Relaxed structures from a DFT study of In on Si's site near the interface of amorphous SiO2 on amorphous InGaZnO4

They can include metastable forms and reference structures, such as a clean host or a free molecule. Learned potentials proposed many of the starting structures, and made any amorphous part.

A periodic cell (Ga40In41O300Si69Zn40, charge -1), relaxed in HSE06:
490
Lattice="11 11 0 -11 11 0 0 0 26.3236" pbc="T T T"
O -4.122 4.563 0.012
O 4.756 10.333 0.016
O -4.129 15.557 -0.002
Si -1.683 10.085 0.08
Si 9.311 10.075 0.099
O -3.372 9.972 0.163
O 7.62 9.97 0.171
O 9.751 11.549 0.404
O -1.24 11.56 0.368
O -4.275 12.899 0.423
O 6.711 12.903 0.4
O 1.554 7.5 0.513
O 1.549 18.501 0.522
Zn 0.435 5.809 0.6
Zn -2.152 13.156 0.596
Zn 8.842 13.152 0.589
O -6.354 14.757 0.558
O 4.646 14.776 0.569
Zn 0.433 16.809 0.595
O 2.172 2.504 0.718
Ga -4.717 11.158 0.714
Ga 6.274 11.164 0.718
O 2.171 13.512 0.72
O -8.83 10.469 0.807
O 2.13 10.467 0.8
In -5.603 5.811 0.935
In 5.386 5.802 0.908
O -1.474 6.06 0.978
O -1.472 17.052 1.004
O -4.352 7.469 1.117
O 6.648 7.453 1.113
O -1.003 9.064 1.166
O -1.014 20.043 1.177
In -2.375 7.613 1.862
Ga 0.94 8.725 1.912
In -2.388 18.598 1.892
Ga 0.923 19.704 1.935
Zn 2.984 3.88 1.981
Zn 2.99 14.884 1.99
O -1.959 3.217 2.18
O 1.04 4.728 2.189
In -9.091 12.007 2.194
In 1.913 12.015 2.195
O -1.951 14.223 2.183
O 1.047 15.735 2.19
O -4.953 10.765 2.468
O 6.059 10.783 2.477
O 4.317 5.404 2.659
Zn -6.386 9.376 2.744
Zn 4.63 9.39 2.733
O 4.314 16.408 2.682
O -8.285 8.458 2.847
O 2.729 8.473 2.821
Ga -0.317 3.598 2.862
Ga -0.312 14.607 2.864
O -0.026 7.483 3.063
O 0.759 10.258 3.113
O -0.035 18.477 3.1
O 0.749 21.248 3.108
O -5.008 13.828 3.171
O 5.985 13.827 3.189
O 0.423 1.986 3.29
O -7.487 10.929 3.349
O 3.516 10.951 3.326
O 0.435 12.999 3.293
O -7.888 13.524 3.426
Zn -3.141 13.5 3.486
O 3.12 13.544 3.454
Zn 7.849 13.477 3.468
O -2.839 8.552 3.64
Zn 3.666 6.995 3.736
O 8.167 8.558 3.659
Zn -3.583 10.304 3.848
Ga -5.443 15.503 3.774
Ga 5.54 15.495 3.804
Zn 3.654 17.989 3.769
O -3.996 5.597 3.916
Zn 0.78 5.902 3.922
Zn 7.398 10.297 3.879
O -3.982 16.608 3.908
Zn 0.793 16.899 3.921
In -5.961 12.195 4.004
In 5.035 12.198 4.031
Ga 2.253 9.86 4.146
O 5.148 8.202 4.249
Ga -8.768 9.856 4.163
O -2.434 11.834 4.233
O -5.858 8.2 4.272
O 8.544 11.835 4.255
O -0.65 4.505 4.492
O -0.642 15.518 4.496
In -0.351 11.619 4.647
In -0.371 0.617 4.655
In -1.048 8.17 4.748
In -1.052 19.168 4.788
O 2.429 6.122 4.908
Zn -4.156 7.386 4.85
Zn 6.835 7.395 4.861
O 2.413 17.126 4.947
Ga -8.443 13.199 5.163
Ga 2.571 13.209 5.191
O -4.833 10.882 5.255
O 6.13 10.869 5.271
In -2.597 4.924 5.36
O -9.265 11.556 5.377
O 1.756 11.56 5.395
O -6.237 15.561 5.429
In -2.594 15.948 5.377
O 4.756 15.574 5.464
O -3.684 14.154 5.556
O 7.278 14.153 5.593
O -8.378 9.005 5.706
O 2.698 9.01 5.672
O -0.417 9.83 5.689
O -0.416 20.833 5.719
O -2.399 6.943 5.792
O -2.417 17.957 5.817
O -6.745 12.869 5.879
O 4.267 12.886 5.926
O 0.202 6.991 6.027
Zn -5.926 9.307 5.974
Zn 5.018 9.298 5.986
O 0.184 18.006 6.107
O 1.867 3.561 6.237
O -0.894 1.859 6.305
Ga 3.161 4.979 6.275
O -0.877 12.857 6.302
O 1.868 14.56 6.268
Zn -0.126 14.655 6.331
Ga 3.152 15.981 6.306
Zn -0.128 3.653 6.352
In -3.054 12.254 6.355
In 7.936 12.27 6.386
Ga 1.903 7.53 6.47
Ga 1.884 18.527 6.529
Ga -5.349 14.524 6.72
Ga 5.633 14.512 6.755
O -4.751 7.948 6.961
O 6.227 7.957 6.952
In -9.005 10.48 7.24
In 2.034 10.484 7.247
O -1.576 4.773 7.253
O -1.54 15.787 7.266
O 3.032 6.403 7.408
Ga -0.975 6.608 7.45
O -2.786 10.501 7.413
O 8.197 10.495 7.396
O -6.75 10.148 7.543
O 2.996 17.388 7.456
Ga -0.979 17.618 7.522
Zn -0.917 9.799 7.567
O 4.244 10.153 7.596
Ga -6.495 11.972 7.621
O -4.866 12.84 7.573
O 6.135 12.837 7.643
O -4.395 15.912 7.626
Zn -0.948 20.815 7.602
O -4.422 4.903 7.684
Ga 4.519 11.964 7.685
Ga -3.445 8.849 7.878
Ga 7.523 8.86 7.882
O -7.008 14.884 7.856
O 3.991 14.905 7.907
O 1.548 8.614 8.063
O -8.26 12.261 8.128
O -1.759 8.109 8.214
O 2.754 12.269 8.198
O 1.58 19.619 8.179
Zn -0.635 1.653 8.344
Zn -0.639 12.654 8.34
O -1.789 19.117 8.251
Ga 2.384 3.018 8.423
Zn -5.293 6.629 8.396
Zn 5.689 6.652 8.386
O -10.677 10.983 8.437
O 0.328 10.983 8.433
O -2.516 13.238 8.429
O 8.489 13.223 8.461
Ga 2.398 14.03 8.469
Ga -3.039 4.03 8.604
Ga -3.036 15.043 8.579
O 0.549 3.253 8.708
O 0.384 6.106 8.669
O 0.562 14.252 8.749
O 0.376 17.155 8.788
In 2.265 6.989 9.352
Ga -4.211 12.512 9.384
In 2.294 17.982 9.414
O -6.639 7.643 9.501
O 4.328 7.668 9.495
Ga 6.812 12.496 9.467
Ga -0.217 4.689 9.645
O -4.141 9.136 9.575
O 6.851 9.173 9.58
O -5.973 11.719 9.631
In -6.24 9.622 9.678
O 5.037 11.715 9.716
Ga -0.211 15.675 9.673
In 4.757 9.62 9.799
Zn -6.192 15.101 9.785
Zn 4.844 15.117 9.842
O -2.055 4.924 9.902
O -4.392 14.332 9.895
O 6.637 14.32 9.948
O -2.045 15.92 9.884
Zn 0.857 9.688 9.952
Zn 0.928 20.66 9.992
O -7.883 13.996 10.198
O 3.131 14.049 10.256
O -4.673 17.206 10.347
O -4.719 6.13 10.431
O 3.497 5.555 10.469
O 3.483 16.581 10.588
O -8.121 10.098 10.702
O 2.829 10.153 10.774
O 10.271 10.328 10.798
O -0.738 10.417 10.839
O -3.347 11.752 10.809
O 1.259 8.039 10.885
In 8.34 9.646 10.92
In -2.677 9.725 10.906
O 7.713 11.741 10.886
In -7.847 12.105 10.953
In 3.156 12.15 10.992
O 1.388 19.012 11.109
Ga -3.067 5.848 11.21
Ga -3.063 16.869 11.169
O 0.561 5.043 11.259
Ga -6.221 6.746 11.333
Ga 4.789 6.723 11.297
O 0.533 15.985 11.335
O -1.219 13.553 11.42
O -1.154 2.569 11.47
Zn 2.418 4.3 11.47
Zn 2.369 15.291 11.549
O -2.057 7.307 11.665
O -2.02 18.296 11.674
Ga -0.465 0.885 11.79
Ga -0.421 11.94 11.844
In -3.243 13.673 11.785
In 7.82 13.706 11.85
O 1.277 1.401 11.919
O 4.75 8.533 12.041
O 1.283 12.624 11.968
O -6.249 8.488 12.091
In 0.096 6.987 12.267
O -5.245 13.462 12.323
O 5.777 13.49 12.36
In 0.135 17.917 12.358
O -3.349 15.645 12.511
O -3.408 4.673 12.582
Zn -0.431 14.858 12.641
Zn -0.106 3.829 12.691
In -8.3 8.934 12.736
In 2.672 9.04 12.72
O 7.543 9.448 12.818
O -3.463 9.522 12.805
O 4.697 5.675 12.885
O -7.353 12.045 13.005
O 3.629 12.145 13.048
O 4.572 16.713 13.084
O 2.139 3.886 13.304
O 1.96 7.187 13.274
O 9.9 11.004 13.361
O -1.107 11.114 13.412
O 2.201 17.871 13.399
Zn -2.495 7.946 13.531
Si 5.14 12.543 13.539
Si -5.888 12.551 13.527
O 2.459 15.174 13.477
O -0.664 5.512 13.648
O -0.634 8.483 13.643
Ga -5.243 9.217 13.556
Ga 5.731 9.173 13.554
Zn -2.498 18.89 13.567
O 5.916 11.119 13.685
Zn 7.888 11.197 13.681
O -0.743 16.516 13.672
O -0.591 19.383 13.712
O -9.634 10.154 13.79
O 1.337 10.287 13.761
O -5.061 11.161 13.754
Zn -3.104 11.248 13.757
In -5.033 15.257 13.788
In -9.122 12.836 13.945
In 5.968 15.231 13.891
Si 3.123 16.626 13.905
In 1.899 12.994 13.992
O 8.206 13.081 14.012
O -2.771 13.152 14.01
In 2.949 5.63 14.064
Si -0.189 9.948 14.136
Si -0.182 20.884 14.142
O -0.152 2.544 14.152
O -0.129 13.69 14.158
O -4.289 7.814 14.462
O 6.658 7.791 14.487
O -6.914 9.23 14.536
O 4.08 9.188 14.569
O -5.975 13.621 14.705
O 5.119 13.554 14.771
Si -1.54 2.518 14.967
Si -1.526 13.568 14.983
Si -1.173 5.441 15.172
Si -1.222 16.472 15.212
O -2.279 6.629 15.419
O -2.332 17.654 15.429
O -1.866 4.02 15.49
O -4.608 5.325 15.508
O -4.582 16.255 15.457
O 3.433 16.652 15.495
Si -3.925 6.732 15.637
O -1.868 15.041 15.568
Si -3.99 17.692 15.644
O -0.658 10.057 15.7
O -0.66 21.053 15.695
O 3.514 5.945 15.905
O -8.851 12.905 15.92
O 2.134 12.918 15.957
O 0.108 5.615 16.146
Si 4.087 9.63 16.143
Si -6.928 9.668 16.11
O -1.345 1.553 16.248
O -1.29 12.565 16.225
O 0.054 16.716 16.155
O -5.63 10.601 16.325
O 5.375 10.589 16.321
O 7.884 10.736 16.538
O -3.112 10.792 16.502
O -8.249 10.443 16.592
O 2.764 10.431 16.594
Si -1.506 11.028 16.664
Si 9.482 11.008 16.672
Si 3.609 16.126 17.018
O 6.674 7.247 17.12
O -4.271 7.361 17.085
O -6.711 8.411 17.08
Si -8.519 11.962 17.143
O 4.377 14.731 17.067
O 4.322 8.428 17.184
Si 2.489 11.942 17.152
O -6.607 14.787 17.205
Si 3.61 5.185 17.286
Si -4.497 11.204 17.272
Si 6.501 11.192 17.279
O -4.704 12.8 17.421
O 6.308 12.794 17.398
O 2.112 15.989 17.646
Si 0.591 16.53 17.649
Si 0.574 5.486 17.678
O 2.083 4.932 17.839
Si -5.677 7.471 17.879
Si 4.953 13.522 17.937
Si 5.324 7.452 17.986
O -7.218 12.405 18.019
O 3.792 12.403 18.017
Si -6.051 13.521 17.996
O 4.501 17.091 17.974
O 9.947 10.75 18.189
O -1.068 10.767 18.187
O -9.73 11.947 18.216
O 1.284 11.914 18.23
O 4.487 6.112 18.306
O 0.501 6.987 18.297
O 0.553 18.01 18.311
O -0.456 4.532 18.495
O -0.385 15.551 18.5
O -4.53 10.551 18.753
O 6.446 10.591 18.781
Si -0.064 0.7 19.051
Si -0.064 11.704 19.052
O -0.912 2.05 19.319
O -5.238 8.078 19.326
O -0.898 13.07 19.284
O 5.862 8.101 19.382
O 5.337 14.089 19.415
O -5.658 14.011 19.499
O 2.552 8.117 19.587
O 2.593 19.12 19.615
Si 1.11 7.39 19.721
Si 1.155 18.386 19.742
Si -0.657 3.567 19.768
Si -0.654 14.579 19.759
Si -5.125 9.601 19.903
Si 5.885 9.627 19.935
O 4.34 9.922 20.34
O -6.65 9.954 20.337
O 3.148 4.072 20.489
O 0.132 8.414 20.497
O -10.694 11.018 20.459
O 0.287 11.038 20.473
O 3.11 14.978 20.469
O 0.171 19.387 20.539
O 1.308 6.056 20.598
O 1.368 17.03 20.578
O 0.672 3.534 20.676
O -1.885 4.097 20.704
O 0.638 14.532 20.715
Si -6.285 14.819 20.726
Si 4.695 14.837 20.67
O -1.902 15.094 20.676
Si 3.315 8.792 20.849
Si -7.666 8.827 20.873
O -5.638 16.29 20.944
O 5.24 16.353 20.862
Si 1.771 4.606 21.104
Si 1.772 15.575 21.112
Si 0.609 9.723 21.333
O -4.267 9.77 21.251
O 6.728 9.831 21.286
Si 0.62 20.724 21.348
O 4.027 7.595 21.694
O -6.943 7.659 21.746
O 2.177 9.55 21.713
O -8.811 9.579 21.731
O 4.979 14.004 22.024
Si -5.989 6.399 22.068
Si 5.023 6.384 22.08
O -6.078 13.961 22.078
Si -2.17 3.96 22.285
Si -2.202 14.966 22.258
O -4.517 6.931 22.413
O 6.452 7.004 22.461
O -3.482 14.03 22.523
O 7.548 14.032 22.55
O 1.898 4.738 22.704
O -0.165 9.812 22.727
O 1.913 15.733 22.706
O -0.173 20.831 22.729
O -2.1 8.029 22.833
Si -4.233 10.348 22.776
Si 6.759 10.387 22.814
O -2.107 19.051 22.838
O -4.91 11.81 22.897
O 6.079 11.847 22.929
O -0.837 3.419 23.012
O -2.45 5.406 23.016
Si -4.895 13.407 23.015
Si 6.115 13.444 23.014
O -0.873 14.436 23.007
O -2.488 16.421 22.962
O -2.654 10.593 23.089
O 8.34 10.617 23.132
Si -3.144 6.872 23.214
Si -3.149 17.888 23.211
O 4.361 5.565 23.34
O 4.366 16.57 23.33
Si -1.561 9.459 23.404
Si 9.435 9.476 23.419
O -4.884 9.332 23.822
Si 2.908 5.072 23.899
O 6.094 9.38 23.859
Si 2.919 16.073 23.903
O -5.204 13.868 24.536
O 5.778 13.925 24.524
Si -0.432 3.452 24.583
Si -0.448 14.47 24.573
O 2.36 6.361 24.727
O 2.368 17.358 24.737
O 0.733 2.366 24.833
O 2.958 3.71 24.788
O -3.422 6.913 24.819
O 0.728 13.394 24.824
O 2.967 14.711 24.791
O -3.402 17.915 24.822
O -1.31 9.393 24.987
O -1.303 20.399 25
O -8.166 9.095 25.074
O 2.832 9.1 25.072
O -8.014 11.937 25.091
O 2.97 11.939 25.099
O -0.109 4.94 25.177
O -0.126 15.962 25.165
O -1.866 3.187 25.329
O -1.871 14.199 25.336
Si 2.246 2.376 25.425
Si 2.239 13.384 25.426
In -2.303 5.272 25.636
In -4.814 8.454 25.627
In 6.193 8.45 25.633
Si 2.751 7.593 25.705
In -2.306 16.28 25.656
Si 2.752 18.592 25.717
Si -7.826 10.497 25.869
Si 3.157 10.498 25.878
Si -5.046 14.212 26.103
Si 5.948 14.231 26.1
O -6.698 7.293 26.199
O 4.304 7.291 26.179
O -6.217 10.326 26.301
